DFT results

Calculations on hexagonal Hf3RhPd2Al3(10-10) surface (space group P-62m, no. 189) (18.6 Å thick film) with mBEEF yield a WF of 3.98 eV.
With BEEF-vdW, we obtain for the (110) surface of AuSn4 (space group I41/a) (8.8 Å film) a calculated electronic band gap of 0.00 eV.
With r2SCAN+rVV10, we obtain for the (001) surface of CaNi4Sn6 (space group I-42m) (4.7 Å film) a WF of 4.37 eV.
Calculations on monoclinic BaAg2SnS2Se2 (space group C2, no. 5) with HSE yield a calculated electronic band gap of 1.19 eV.
With r2SCAN+SOC, we obtain for neutral Ga_{Sb} (site 1 of 3) in triclinic In5GaSb6 (space group P1, no. 1) (36-atom cell, chemical potentials of the pure elements) (remark: doubtful: it includes the strain energy of another functional's geometry) a defect formation energy of 1.35 eV.
With GGA-PBEsol, we obtain for rhombohedral Hf3ZrC2N2(11-20) surface (space group R3m, no. 160) (6.5 Å thick film) an average DOS within approximately ±0.2 eV of the Fermi level of 0.493 states/eV per atom.
With BEEF-vdW, we obtain for hexagonal Co4PdNi(11-20) surface (space group P-6m2, no. 187) (5.1 Å thick film) a calculated electronic band gap of 0.00 eV.
With optB86b-vdW, we obtain for monoclinic Mg6SSe5 (space group C2/m, no. 12) a calculated electronic band gap of 1.94 eV.
Calculations on rhombohedral Cd2Zn5S5Se2 (space group R3m, no. 160) with HSE yield a calculated largest spacing between adjacent energy levels near the Fermi level of 2.413 eV and a calculated ε(lowest unoccupied) − ε(highest occupied) of 2.413 eV.
Calculations on neutral V_{Pd} in orthorhombic KNaPdS2 (space group Cmc2_1, no. 36) (50-atom cell, chemical potentials of the pure elements) with PET-OMat-S (machine-learned potential) yield a defect formation energy of 2.48 eV.
With HSE, we obtain for hexagonal CoCu2(11-20) surface (space group P-6m2, no. 187) (7.4 Å thick film) an average DOS within approximately ±0.2 eV of the Fermi level of 0.282 states/eV per atom and a largest single-site spin moment (m_max) of 2.165 μB.
With GGA-PBEsol, we obtain for monoclinic In10N2AsP5Sb2 (space group Pm, no. 6) a mass per unit volume of 5.442 g cm⁻³, an average nearest-neighbor distance ⟨d_NN⟩ of 2.460 angstrom, a unit cell dimension a of 7.140 angstrom, a cell length b of 4.107 angstrom, a unit-cell edge length c of 17.33 angstrom and a β (conventional cell) of 97.94 °.
Calculations on tetragonal LiLuS2 (space group I4_1/amd, no. 141) with DFT-LDA yield an effective mass of electrons of 0.32 m0.
Calculations on Lu_{Sc} (next to 4 As and 2 Se) in orthorhombic Sc5As2Se2 (space group Cmce, no. 64) (site fraction 1/20) with r2SCAN+SOC (remark: doubtful: it includes the strain energy of another functional's geometry) yield a substitutional energy of 0.42 eV.
Calculations on W_{Nb} (next to 3 S and 3 Se) in trigonal Li2Nb2Se3S (space group P3m1, no. 156) (site fraction 1/8) with GGA-PBEsol yield a substitutional energy of 2.72 eV.
With HSE12s, we obtain for the (311) surface of ThS2 (space group Fm-3m) (11.9 Å film) a calculated electronic band gap of 2.99 eV.
With MACE-MPA-0 (machine-learned potential), we obtain for Li substituting for Ag (next to 8 Ag and 4 Au) in Au2Ag3 (space group I4/mmm) (1 in 15) a substitutional energy of -0.81 eV.
With GGA-PBEsol, we obtain for orthorhombic Ru2AgCu3(010) surface (space group Amm2, no. 38) (6.3 Å thick film) an average nearest-neighbor distance ⟨d_NN⟩ of 2.420 angstrom, a film thickness measured between the outermost atomic centers of 5.455 angstrom and a shortest interatomic distance of 2.258 angstrom.
With r²SCAN, we obtain for neutral V_{Te} in rhombohedral Y2PTe (space group R-3m, no. 166) (28-atom cell, chemical potentials of the pure elements) a defect formation energy of 3.96 eV.
Calculations on monoclinic Rb2WF4Cl2 (space group C2/m, no. 12) with optPBE-vdW (remark: doubtful: it includes the strain energy of another functional's geometry) yield a formation energy per atom of -2.35 eV/atom.
Calculations on monoclinic Y5HfN6 (space group C2/m, no. 12) with r2SCAN+D3(BJ)-ATM yield an average DOS within approximately ±0.4 eV of the Fermi level of 0.121 states/eV per atom.
Calculations on a (10-10) film of Cs2CaCdI6 (about 7 Å thick) with HISS yield a conduction band minimum below the vacuum level of 2.31 eV.
Calculations on Nb_{Ti} in cubic Ti3Pt (space group Pm-3n, no. 223) (site fraction 1/24) with r²SCAN yield an average DOS within approximately ±0.4 eV of the Fermi level of 1.107 states/eV per atom.
With PET-MAD-S 1.6 (machine-learned potential), we obtain for Be_{Mg} in tetragonal MgHg2Zn2Se5 (space group I-4m2, no. 119) (site fraction 1/5) a substitutional energy of 1.10 eV.
With r²SCAN, we obtain for monoclinic Au4Ag3CdIn (space group Cm, no. 8) a formation energy per atom of -0.14 eV/atom.
Calculations on orthorhombic Mg2LaCd3 (space group Amm2, no. 38) with r²SCAN yield a formation energy per atom of -0.18 eV/atom.
Calculations on hexagonal La2RuIr3 (space group P6_3/mmc, no. 194) with PBEsol+DMFT yield a highest long-lived on-site d-electron moment in the paramagnetic (PM) phase of 0.168 μB, an instantaneous d-shell moment (maximum over sites) of 1.569 μB and a ratio of the quasiparticle effective mass to the band mass of 1.075.
Calculations on the (100) surface of IrAl3 (space group P42/mnm) (16.3 Å film) with MACE-MPA-0 (machine-learned potential) yield a surface energy σ of 1.76 J/m2.
With TM, we obtain for monoclinic NiPS(110) surface (space group P2_1/c, no. 14) (7.7 Å thick film) an average DOS within approximately ±0.2 eV of the Fermi level of 0.443 states/eV per atom.
With HSE, we obtain for P_{Se} in rhombohedral Ni3InSnSe2 (space group R-3m, no. 166) (site fraction 1/8) an average DOS within approximately ±0.4 eV of the Fermi level of 0.312 states/eV per atom.
Calculations on monoclinic Cd4SeTe2S (space group Pm, no. 6) with r²SCAN yield an atomic volume of 31.1 Å³ per atom.
With GGA-PBEsol, we obtain for SnGe8C (space group Cm) an average DOS within approximately ±0.4 eV of the Fermi level of 0.141 states/eV per atom.